Computed values

* InP(110) surface carrying 2.7 adsorbed fluorine atoms per nm², with no adsorbates beforehand, removal of one surface atom as InF3(g), periodic surface cell, 1.47 nm² in area: r2SCAN+rVV10 (remark: not checked against measurements; a rebuilt layer, which a real surface needn't reach; an upper bound) energy cost of removal at the easiest site found, with any ligands abstracted from the surface 6.01 eV
* hydroxylated (001) face of anatase-phase TiO$_{2}$ bearing 4.7 terminal OH groups per square nanometer, adsorbed product of the step O-H* + AlMe2(OiPr) → O-AlMe(OiPr)* + CH4, coverage 0.78 × 10¹⁴ cm⁻²: r2SCAN on r2SCAN+rVV10 geometries (remark: the real surface's full reconstruction is left out; the product may have lower forms) vacuum level with the adsorbate relative to that of the adsorbate-free surface -0.25 eV
* (Bi, Sc) co-substituted perovskite SrTiO$_{3}$ (2 Bi on Sr sites and 2 Sc on Ti sites per 8 formula units), one SQS supercell, zero stress, Cc symmetry, a$_{pc}$ ≤ b$_{pc}$ ≤ c$_{pc}$: PBEsol on r2SCAN+rVV10 geometries (remark: this method missed its lab check) aa component of the electronic dielectric tensor 5.91, bb component of the electronic dielectric tensor 5.73, optical permittivity ε$_{∞}$ along c 5.73
* inward diffusion of N at the Al/Ni-terminated NiAl(110) surface, the most weakly bound atom of an adsorbed layer of 5.7 N atoms/nm² (4 per cell), with the others left on the surface, from its most stable site up to 2.15 Å deep to that 2.15 to 4.3 Å deep: rev-vdW-DF2 + harmonic transition-state theory (remark: not checked against measurements) log₁₀ rate constant (s⁻¹) at 200 °C 12.3, log₁₀ rate constant (s⁻¹) at 300 °C 12.4, log₁₀ rate constant (s⁻¹) at 400 °C 12.5
* the reaction CFO* → CF* + O* on Ru(0001) precovered with 9.8 O per nm², 1.02 nm² cell: rev-vdW-DF2 (remark: the barrier may be too high, as the path starts above the reactants' lowest state; the layer rearranges into a higher form than its reference, and a lower one may exist) transition-state O–C bond length for the bond being broken 1.87 Å, magnitude of the TS imaginary frequency with the slab atoms held fixed 548 1/cm, Bader charge on the adsorbate in the transition state (net) -0.80 e, ZPE difference between transition state and initial state -0.05 eV
* o-hafnium oxide (space group Pca2$_{1}$), Mg$_\text{Hf}$-Si$_\text{Hf}$, charge -3, C1 symmetry, local vibrational mode: the 2nd highest of 2, mainly a stretch of O-Si: r2SCAN (remark: its lab check passed, but had no case like this; may lie within the host's longitudinal optical band) harmonic vibrational frequency shift on substituting ³⁰Si for the defect's ²⁸Si -7.5 1/cm
* the reaction HCOOH* → HCO* + OH* on Ir(111) precovered with 1.9 acac per nm², 1.61 nm² cell, acac: acetylacetonate: r2SCAN+rVV10//rev-vdW-DF2 (remark: the same calculation in rev-vdW-DF2 missed its lab check on clean surfaces' barriers; the clean surface's cell may differ in width) change in transition-state energy from the clean surface, with both energies relative to the gas -0.08 eV
* MgZnSe2 (space group P-4m2), Cu on Mg's site, an ordered alloy, in the growth that favours it most, with chemical potentials relative to the elements of -0.31 eV for Cu and -2.88 eV for Mg: r2SCAN+rVV10 with HSE06 band edges (remark: not checked against measurements) formation energy (charge +1, Fermi level at VBM) 0.28 eV, formation energy (charge 0, Fermi level at VBM) 0.64 eV, formation energy (charge -1, Fermi level at VBM) 1.85 eV, formation energy with the Fermi level at midgap 0.38 eV
* missing Si atom close to the Si$_{3}$N$_{4}$/Si(001) heterointerface, 5.4 Å into Si from interface 1, 4-fold Si-coordinated site: TASK (remark: one site in one model; shallow levels aren't counted) stable charge state q for E$_{F}$ = E$_{V}$ (Si) 0.00 e, q(E$_{F}$ = E$_{C}$), Si -2 e
* S-substituted In$_{2}$O$_{3}$ (Ia-3, 4.17% of the O sublattice, dopant concentration 1.9×10²¹ cm⁻³), neutral dopants in a periodic supercell, undoped r2SCAN lattice parameters, without SOC: TASK on r2SCAN geometries (remark: not checked against measurements) calculated mean height above the valence band edge of the impurity band in the forbidden gap 0.29 eV, calculated minimum energy E$_{min}$ of the impurity-derived gap states (vs. VBM) 0.14 eV, calculated maximum energy of the in-gap impurity band (IB), referenced to E$_{v}$ 0.47 eV, in-gap impurity band filling 100 %, S-projected weight of the in-gap impurity band 24 %, percentage of the dopant-induced band in the gap residing on the atoms next to sulfur 7 %
* GaF3(01-12) at its fivefold site, reaction Ga* + 3 F* + 2 C2H6(g) → Ga vacancy + GaF(C2H5)2(g) + 2 HF(g) at a top Ga atom (originally bonded to 5 F), 2.01 nm² cell: HSE06-D3(BJ)//r2SCAN+rVV10 (remark: r2SCAN+rVV10 missed its lab check on which materials etch) overall energy of reaction per atom etched 5.78 eV
* aqueous-phase reaction of NH$_{2}$O⁻ with the hydrogen-terminated Si10 cage that cleaves the SiH-Si bond at a corner representing the (111) surface, 1 M etchant, 3 more waters treated explicitly, associative channel: ωB97M-V/SMD//B3LYP-D4 (remark: this method missed its lab check) gas-phase electronic energy term in the Gibbs free energy barrier ΔG‡ at 25 °C -24.2 kJ/mol, implicit solvation contribution to the free energy barrier at 25 °C 56.3 kJ/mol, zero-point energy contribution to the Gibbs free energy of activation at 25 °C -13.0 kJ/mol, thermal enthalpy term in the activation free energy at 25 °C 4.6 kJ/mol, entropic barrier −TΔS‡ at 25 °C 45.5 kJ/mol
* amorphous oxide with a metal composition of In:Ga:Zn = 2:1:3, Zn atom (neighbours O at 1.88 and 1.94 Å; H at 1.66 Å; nearest metal Zn at 2.87 Å; 1.66 Å from the defect) at an O vacancy with one H 3.0 Å away (charge 0; as H on metal; the missing O was bonded to 2 In and 2 Zn; the metals nearest to the vacant site are In at 1.8 Å, Zn at 2.1 Å, Zn at 2.1 Å, Zn at 2.5 Å and Zn at 3.4 Å): HSE06 on r2SCAN geometries (remark: not checked against measurements; a learned potential made the glass; the structure isn't a minimum in HSE06; the isotropic part lacks core polarization; this form is never the stable one in HSE06) ⁶⁷Zn isotropic hyperfine parameter A$_{iso}$ 56.0 MHz, principal ⁶⁷Zn HFCC (smallest in magnitude) 49.5 MHz, intermediate-magnitude ⁶⁷Zn A-tensor principal component 52.0 MHz, ⁶⁷Zn hyperfine principal value (largest in magnitude) 66.6 MHz
* gas-phase dissociation Mg(EtCp)(OH)⁻ → Mg(EtCp)⁻ + OH: ωB97M-V//ωB97X-D3(BJ) (remark: not checked against measurements; the ion is at best metastable) E$_{diss}$ at 0 K 3.58 eV
* copper (space group Fm$\bar{3}$m), atomic P adsorbate on the (100)-oriented surface, unreconstructed vicinal (9 $\bar{1}$ 1) surface, steps along [011], terrace width 11.4 Å, one P per 7.6 Å of step length, P at a step site, bound to 2 step-edge and 2 terrace Cu atoms: PBEsol (remark: converged only to about 0.04 eV) work-function shift Δφ with respect to the clean surface 0.32 eV
* hafnium nitride (space group Fm$\bar{3}$m), Pd in solid solution, chemical-potential range limited by precipitation of the pure elements or by vacancies forming spontaneously, without other compounds as competing phases: RPBE on r2SCAN geometries (remark: the same calculation in r2SCAN missed its lab check) activation energy for Hf-vacancy-mediated diffusion at equilibrium under Hf-rich conditions, referenced to the most stable site 3.52 eV, equilibrium activation energy Q for diffusion via N vacancies in the Hf-rich limit, measured from its lowest-energy site 3.04 eV, equilibrium activation energy Q for diffusion via Hf vacancies in the N-rich limit, measured from its lowest-energy site 2.76 eV, activation energy for N-vacancy-mediated diffusion at equilibrium under N-rich conditions, referenced to the most stable site 5.34 eV